Simulation summary

With harmonic transition-state theory on r2SCAN+rVV10//rev-vdW-DF2, we obtain for the surface reaction Ti(CH₃)F₃(a) → TiF₃(a) + CH₃(a) over Al-terminated TiAl(110) (γ phase) (remark: the same calculation in rev-vdW-DF2 missed its lab check on barriers; the slab's lower magnetic state isn't used) a log10 k_f(200 °C) in s⁻¹ of 2.3, a log10 k_f(300 °C) in s⁻¹ of 4.3 and a log10 k_f(400 °C) in s⁻¹ of 5.7.

With harmonic transition-state theory on rev-vdW-DF2, we obtain for the reaction TiF4* → TiF3* + F* on Si-terminated C54-TiSi2(111) precovered with 17.6 Ti per nm² (1.36 nm² cell) (remark: this method missed its lab check on clean surfaces' barriers; the program warned about an electronic state; the saddle has no imaginary mode on a rigid slab; may be too fast, as any rise to the separated fragments isn't counted) a log10 k_f(200 °C) in s⁻¹ of 11.5, a log10 k_f(300 °C) in s⁻¹ of 11.7 and a log10 k_f(400 °C) in s⁻¹ of 11.9.

Calculations on MoOI* → MoO* + I* on the Mo/Si-terminated (110) surface of tetragonal MoSi₂ with harmonic transition-state theory on RPBE//rev-vdW-DF2 (remark: the saddle has no imaginary mode on a rigid slab) yield a log10 k_f(200 °C) in s⁻¹ of -3.3, a log10 k_f(300 °C) in s⁻¹ of -0.5, a log10 k_f(400 °C) in s⁻¹ of 1.4 and a common logarithm of the rate constant of the back reaction in s⁻¹ per site, at 300 °C and unit coverages of 9.3.

Calculations on the reaction IrO(chd)* → Ir(chd)* + O* on Ir(111) (chd: 1,3-cyclohexadiene) with harmonic transition-state theory on rev-vdW-DF2 (remark: this method missed its lab check on barriers) yield a log10 k_f(200 °C) in s⁻¹ of 9.4, a log10 k_f(300 °C) in s⁻¹ of 10.2, a log10 k_f(400 °C) in s⁻¹ of 10.7 and a common logarithm of the rate constant of the back reaction in s⁻¹ per site, at 300 °C and unit coverages of 7.9.